Calculated properties

r²SCAN run on Sc2Ga2GeO8 (C2/m), neutral scandium antisite on the gallium site, 26-atom cell, chemical potentials of the pure elements finished: energy of formation = -4.18 eV
LDA run on LaY4Ag (P4/mmm), cadmium on the silver site, site fraction 1/4 finished: DOS within ~0.4 eV of EF = 1.455 states/eV per atom
r²SCAN run on RbKOsO2F4 (Cm) finished: calculated band gap = 1.70 eV
HSE06 run on MoRu4Al3 (I4/mmm) finished: DOS within ~0.4 eV of EF = 0.274 states/eV per atom
PBEsol run on Y2NiGe2 (C2/m) finished: calculated band gap = 0.00 eV
HSE06 run on MgAs2O6 (P-31m), neutral O vacancy, 27-atom cell, from the pure elements (remark: doubtful: it includes the strain energy of another functional's geometry) finished: energy of formation = 4.18 eV
PBEsol+DMFT run on V2CS (R-3m) finished: largest screened d-shell local moment in the paramagnetic phase = 0.184 μ_B, largest equal-time local magnetic moment of any d shell = 1.797 μ_B
PBEsol run on HgGeF6 (R-3), silver on the mercury site, site fraction 1/4 finished: substitution energy E_sub = 1.43 eV